First-principles data

compound	system	theory	remark	result
amorphous 3:2:1 indium-gallium-zinc oxide	In atom (bonded to 5 O; to 6 O without the defect; 2.50 Å from the defect) at an O vacancy (charge 0; the missing O was bonded to 3 In; nearest metals In at 1.9 Å, In at 1.9 Å, In at 2.5 Å, In at 3.0 Å and Ga at 3.4 Å)	LAK on r2SCAN geometries	such values missed their lab check, which had only other elements; a learned potential made the glass	¹¹⁵In quadrupolar coupling constant C_Q 188 MHz
a-In-Ga-O (cation ratio In:Ga = 1:1)	In atom (bonded to 6 O; to 5 O without the defect; 3.87 Å from the defect) at interstitial H (charge -1; as H on metal; nearest metals Ga at 1.8 Å, In at 1.9 Å, In at 3.0 Å, In at 3.6 Å and In at 3.7 Å)	LAK on r2SCAN geometries	such values missed their lab check, which had only other elements; a learned potential made the glass; usually not the lowest form at this charge; includes a lasting rearrangement of the glass	¹¹⁵In quadrupolar coupling constant C_Q 155 MHz
amorphous 3:1:1 indium-gallium-zinc oxide	In atom (bonded to 5 O; 4.00 Å from the defect) at an O vacancy (charge 0; the missing O was bonded to 2 In and 2 Zn; nearest metals Zn at 1.5 Å, In at 1.9 Å, In at 2.3 Å, Zn at 2.3 Å and Zn at 3.5 Å)	LAK on r2SCAN geometries	such values missed their lab check, which had only other elements; a learned potential made the glass; it may ionize in a larger cell	¹¹⁵In quadrupolar coupling constant C_Q 188 MHz
amorphous In-Zn oxide (In:Zn = 2:1)	In atom (bonded to 5 O; to 6 O without the defect; 2.40 Å from the defect) at an O vacancy (charge +2; the missing O was bonded to 3 In and 1 Zn; nearest metals Zn at 2.0 Å, In at 2.4 Å, In at 2.5 Å, In at 2.6 Å and In at 3.3 Å)	HSE06 on r2SCAN geometries	such values missed their lab check, which had only other elements; a learned potential made the glass	¹¹⁵In quadrupolar coupling constant C_Q 189 MHz
a-In-Ga-O (cation ratio In:Ga = 2:1)	In atom (bonded to 6 O; to 5 O without the defect; 2.70 Å from the defect) at interstitial H (charge +1; as a hydroxyl; nearest metals Ga at 2.4 Å, In at 2.6 Å, Ga at 2.7 Å, In at 2.7 Å and Ga at 2.8 Å)	HSE06 on r2SCAN geometries	such values missed their lab check, which had only other elements; a learned potential made the glass	¹¹⁵In quadrupolar coupling constant C_Q 318 MHz
amorphous In-Ga-Zn oxide (In:Ga:Zn = 2:1:2)	In atom (bonded to 5 O; 3.53 Å from the defect) at interstitial H (charge +1; as a hydroxyl; nearest metals Zn at 2.3 Å, Ga at 2.5 Å, Zn at 2.5 Å, In at 2.7 Å and Ga at 2.9 Å)	HSE06 on r2SCAN geometries	such values missed their lab check, which had only other elements; a learned potential made the glass	¹¹⁵In quadrupolar coupling constant C_Q 241 MHz
amorphous 2:1:3 indium-gallium-zinc oxide	In atom (neighbours O at 2.18, 2.20, 2.21, 2.23 and 2.33 Å; H at 1.89 Å; nearest metal Zn at 2.99 Å; 1.89 Å from the defect) at an O vacancy holding one H (charge +1; as H on metal; the missing O was bonded to 3 In; nearest metals In at 2.1 Å, In at 2.2 Å, In at 2.6 Å, Ga at 2.7 Å and Ga at 3.2 Å)	HSE06 on r2SCAN geometries	such values missed their lab check, which had only other elements; a learned potential made the glass	¹¹⁵In quadrupolar coupling constant C_Q 161 MHz; η (EFG) 0.59
amorphous In-Zn oxide (In:Zn = 1:1)	In atom (bonded to 5 O; to 6 O without the defect; 3.99 Å from the defect) at an O vacancy holding two H (charge +2; as one H on metal and a hydroxyl; the missing O was bonded to 3 In; nearest metals In at 1.9 Å, In at 2.3 Å, In at 2.7 Å, Zn at 3.3 Å and Zn at 3.4 Å)	LAK on r2SCAN geometries	such values missed their lab check, which had only other elements; a learned potential made the glass; includes a lasting rearrangement of the glass	¹¹⁵In quadrupolar coupling constant C_Q 329 MHz
a-In₂O₃	In atom (bonded to 6 O at 2.09 to 2.25 Å), melt-quench model no. 7, without defects	HSE06 on r2SCAN geometries	such values missed their lab check, which had only other elements; a learned potential made the glass	¹¹⁵In quadrupolar coupling constant C_Q -123 MHz
a-In-Zn-O (cation ratio In:Zn = 5:1)	In atom (bonded to 5 O at 2.05 to 2.28 Å), melt-quench model no. 5, without defects	HSE06 on r2SCAN geometries	such values missed their lab check, which had only other elements; a learned potential made the glass	¹¹⁵In quadrupolar coupling constant C_Q -328 MHz
amorphous InGaZnO4 (cooled at 3 K/ps)	In atom (bonded to 7 O; 3.97 Å from the defect) at an O vacancy holding one H (charge +1; as H on metal; the missing O was bonded to 2 In and 2 Zn; nearest metals Zn at 1.9 Å, In at 2.0 Å, Zn at 2.3 Å, In at 2.4 Å and Ga at 3.4 Å)	LAK on r2SCAN geometries	such values missed their lab check, which had only other elements; a learned potential made the glass	¹¹⁵In quadrupolar coupling constant C_Q -190 MHz
amorphous In-Ga oxide (In:Ga = 1:2)	In atom (bonded to 6 O; to 5 O without the defect; 3.21 Å from the defect) at an O vacancy (charge 0; the missing O was bonded to 3 Ga; nearest metals Ga at 1.4 Å, Ga at 1.6 Å, Ga at 2.3 Å, In at 3.2 Å and In at 3.7 Å)	r2SCAN	such values missed their lab check, which had only other elements; a learned potential made the glass; includes a lasting rearrangement of the glass	¹¹⁵In quadrupolar coupling constant C_Q -275 MHz; η (EFG) 0.86
amorphous 4:1:1 indium-gallium-zinc oxide	In atom (bonded to 6 O; 3.14 Å from the defect) at an O vacancy (charge +2; the missing O was bonded to 2 In and 1 Zn; nearest metals In at 2.3 Å, Zn at 2.4 Å, In at 2.6 Å, Zn at 2.9 Å and In at 3.1 Å)	HSE06 on r2SCAN geometries	such values missed their lab check, which had only other elements; a learned potential made the glass	¹¹⁵In quadrupolar coupling constant C_Q 141 MHz
a-In-Ga-O (cation ratio In:Ga = 3:1)	In atom (bonded to 5 O at 2.07 to 2.36 Å), melt-quench model no. 5, without defects	r2SCAN	such values missed their lab check, which had only other elements; a learned potential made the glass	¹¹⁵In quadrupolar coupling constant C_Q 260 MHz; η (EFG) 0.89
amorphous 10:1:1 indium-gallium-zinc oxide	In atom (bonded to 5 O; 3.48 Å from the defect) at an O vacancy holding one H (charge -1; as H on metal; the missing O was bonded to 4 In; nearest metals In at 1.7 Å, In at 1.9 Å, In at 2.6 Å, In at 2.6 Å and In at 4.0 Å)	r2SCAN	such values missed their lab check, which had only other elements; a learned potential made the glass; it may ionize in a larger cell; metals trap two of the electrons, and in HSE06 such forms are almost never as stable as charge +1	¹¹⁵In quadrupolar coupling constant C_Q 142 MHz; η (EFG) 0.65
amorphous 5:1:3 indium-gallium-zinc oxide	In atom (bonded to 5 O; 3.29 Å from the defect) at interstitial H (charge -1; as a hydroxyl; nearest metals Zn at 2.6 Å, Zn at 2.6 Å, In at 2.6 Å, In at 2.6 Å and Ga at 2.7 Å)	HSE06 on r2SCAN geometries	such values missed their lab check, which had only other elements; a learned potential made the glass; metals trap two of the electrons, and in HSE06 such forms are almost never as stable as charge +1; includes a lasting rearrangement of the glass	¹¹⁵In quadrupolar coupling constant C_Q 148 MHz